Simulation summary

1. L10 PdNi, (110)-oriented surface, 7.5 Å thick film: PBEsol net spin moment 0.6 μB/atom
2. MnFeNi (space group I4mm), (110) surface, 5.2 Å film: PBE (remark: not the ground state) net spin moment 2.4 μB/atom
3. L10 NiAu, (110)-oriented surface, 8.3 Å thick film: PBE net spin moment 0.2 μB/atom
4. Mn$_2$RuGe (space group No. 40), (100)-oriented surface, 6.1 Å thick film: PBEsol net spin moment 1.4 μB/atom
5. CuSiO$_3$ (space group No. 8): PBEsol net spin moment 0.1 μB/atom
6. Co$_3$Ni (space group No. 123): PBEsol net spin moment 1.4 μB/atom
7. L10 FePt (space group No. 123), (110)-oriented surface, 11.4 Å thick film: PBEsol net spin moment 1.6 μB/atom
8. Cr3Si (space group Fm-3m), (110) surface, 6.0 Å film: r2SCAN (remark: doubtful) net spin moment 0.6 μB/atom